Simulation summary

Mo3Ir2NiSi3 [P3m1]
functional: BEEF-vdW
density of states within about 0.2 eV of the Fermi level: 0.594 states/eV per atom

La2C2As4ClF [Pm, monoclinic], at 2 GPa
functional: rMS-RPBEl
volume: 20.7 Å³/atom

AuCuS [Cmcm, orthorhombic]
functional: DFT (PBEsol)
density of states within about 0.4 eV of the Fermi level: 0.082 states/eV per atom

Ag5Pd3Al [Imm2, orthorhombic], +2.4% biaxial strain in the (010) plane
functional: DFT (PBEsol)
volume: 16.0 Å³/atom